First-principles data

r²SCAN ΔSCF on r²SCAN+rVV10 geometries run on bare Ru(0001), C atom (bonded to 3 H and N; one of 8 alike) of intact adsorbed Ta(NMe2)5, coverage 0.99 per nm² (remark: not checked against measurements; at best metastable, as a reacted form is lower) finished: C 1s BE shift (adsorbate-free surface WF added, ref. C bonded to 3 H and N in PDMAT gas) = -0.17 eV
r²SCAN ΔSCF on r²SCAN+rVV10 geometries run on hydroxylated monoclinic HfO2 (-111) facet with 2.3 terminal OH and 2.3 μ-OH groups per nm², C atom (bonded to H, 2 C and Hf; one of 10 alike) of intact adsorbed HfCp2Cl2, coverage 0.76 × 10¹⁴ cm⁻² (remark: not checked against measurements) finished: core-level C 1s binding-energy shift (relative to C bonded to H, 2 C and Hf in gaseous HfCp2Cl2) = -0.93 eV, initial-state part of the C 1s shift (relative to C bonded to H, 2 C and Hf in gaseous HfCp2Cl2) = -0.03 eV, final-state (screening) part of the C 1s shift (relative to C bonded to H, 2 C and Hf in gaseous HfCp2Cl2) = -0.90 eV
HSE06 ΔSCF on r²SCAN+rVV10 geometries run on α-cristobalite SiO2(101) with 4.9 single silanols per nm², C atom (in C6H17HfN2O; bonded to 3 H and N; 3.1 Å above the adsorbate-free surface's top heavy atom) of the adsorbed product of the step O-Hf(NEtMe)3* + H2O → O-Hf(NEtMe)2(OH)* + HNEtMe (earlier: Hf(NEtMe)4 binds at O-H and loses NEtMe as HNEtMe), coverage 0.61 per nm² (remark: not checked against measurements; the product may have lower forms) finished: carbon 1s core-electron binding-energy shift relative to C bonded to 3 H and N in gaseous Hf(NEtMe)4, averaged over 4 such atoms = 0.28 eV
PBEsol ΔSCF on r²SCAN+rVV10 geometries run on β-Si3N4(0001):F,NH (6.0 and 6.0 nm⁻²), C atom (bonded to 3 H and C; one of 2 alike) of intact adsorbed AlMe2(OiPr), coverage 0.67 × 10¹⁴ cm⁻² (remark: not checked against measurements; at best metastable, as a reacted form is lower) finished: carbon 1s core-electron binding energy shift (ΔCEBE) relative to C bonded to 3 H and one C in gaseous (CH3)2AlOCH(CH3)2 = -0.81 eV